Calculated properties

Pb$_2$CaMoO$_6$ (space group #225) | PBE (remark: doubtful) | directionally averaged hole effective mass (harmonic mean): 2.007 m_0
MoS$_2$, 2D form, in-plane ε$_{xx}$ = ε$_{yy}$ = +4% | PBE | min. optical phonon freq. at Γ (imag. as negative): 261.7 cm⁻¹